Computed values

Q: What does DFT (r2SCAN) give for hexagonal Ir3Mn (P6_3/mmc, No. 194)?
A: The cell volume per atom is 13.9 A^3/atom.

Q: What does evGW0 give for SiPN3 (P21)?
A: The computed band gap Eg is 6.75 eV.

Q: What does r²SCAN+U give for tetragonal NiLi2F6 (P4_2/mnm, No. 136)?
A: The formation energy is -2.35 eV/atom.

Q: What does DFT (r2SCAN) give for hexagonal Ir3Gd (P6_3/mmc, No. 194) (remark: the magnetic order is undecided)?
A: The max. atomic moment is 7.06 μB, the μ_0M_s is 1.14 T and the absolute spin polarisation at the Fermi level is 6 %.

Q: What does DFT (r2SCAN) give for triclinic V2PdS4 (P-1, No. 2)?
A: The formation energy is -0.96 eV/atom.

Q: What does optB86b-vdW give for tetragonal Sc2Ba3O5Cl2 (I4/mmm, No. 139)?
A: The computed band gap Eg is 3.82 eV.

Task: estimate the DFT (r2SCAN) result for rhombohedral CuBaF4 (R-3, No. 148).
Answer: max. atomic moment 0.76 μB, μ_0M_s 0.12 T and energy of the lowest non-ferromagnetic order relative to the ferromagnetic state 13 meV per magnetic atom

Q: What does DFT (r2SCAN) give for tetragonal W3TaC (P4/nmm, No. 129)?
A: The cell volume per atom is 14.1 A^3/atom.

Task: estimate the rev-vdW-DF2 result for 3R-TaS2 (R3m, No. 160).
Answer: crystallographic density Dx 7.02 g/cc and DOS at EF 0.79 per eV per atom
In the lab, TaS2 (hexagonal) shows a density of 6.86 g/cm³ (298 K).

Task: estimate the DFT (r2SCAN) result for rhombohedral VZnO2 (R-3m, No. 166).
Answer: crystallographic density Dx 6.27 g/cc, energy above the convex hull of competing phases 239 meV atom⁻¹ and cohesion energy 4.81 eV/atom

Task: estimate the r²SCAN+U+rVV10 result for Co2WCl7 (P2/c).
Answer: μ_0M_s 0.40 T

Task: estimate the DFT (r2SCAN) result for cubic WB6 (Pm-3m, No. 221).
Answer: max. atomic moment 2.89 μB, μ_0M_s 0.60 T, absolute spin polarisation at the Fermi level 64 % and energy of the lowest non-ferromagnetic order relative to the ferromagnetic state 8 meV per magnetic atom